First-principles data

According to r²SCAN+rVV10, orthorhombic BiP2O6 in Ccce has a highest nuclear quadrupole resonance frequency of ²⁰⁹Bi of 317.0 MHz.